Calculated properties

compound  case  functional  remark  initial-state O 1s binding-energy shift (relative to its element's mean in the defect-free film) [eV]  initial-state O 1s binding-energy shift (relative to the same atom without the defect) [eV]
low-density amorphous InGaZnO<sub>4</sub> (4.75 g/cm³)  O atom (bonded to 1 In, 1 Ga and 2 Zn; 3.34 Å from the defect) at an O vacancy holding one H (charge -1; as H on metal; the missing O was bonded to 1 Ga and 2 Zn; nearest metals Ga at 1.8 Å, Zn at 2.3 Å, Zn at 2.7 Å, In at 3.1 Å and Ga at 3.8 Å)  r²SCAN  not checked against measurements; a learned potential made the glass; metals trap two of the electrons, and in HSE06 such forms are almost never as stable as charge +1; without the cell's charged background, about 0.2 eV higher per unit of positive charge; with the core hole its sign may differ  0.21  0.00
amorphous phase of In-Ga-Zn-O with 2:1:1 cation stoichiometry  O atom (bonded to 1 In, 1 Ga and 1 Zn; 2.70 Å from the defect) at an O vacancy holding one H (charge +1; as H on metal; the missing O was bonded to 2 Ga and 1 Zn; nearest metals Ga at 1.8 Å, Zn at 1.9 Å, Ga at 2.6 Å, Ga at 2.7 Å and Ga at 3.7 Å)  r²SCAN  not checked against measurements; a learned potential made the glass; without the cell's charged background, about 0.2 eV higher per unit of positive charge; with the core hole its sign may differ  -0.03  0.00